Computed values

## ordered Sc0.75In0.25N [C2/m], C2/m order with 46% unlike pairs
PBE results
E_rel (reference: C2/m ordering, 42% unlike pairs): 7.841 meV atom⁻¹

## ordered Mg0.75Zn0.25O [Cmmm]
PBE results
E_rel (reference: C2/m ordering, 42% unlike pairs): 0.860 meV atom⁻¹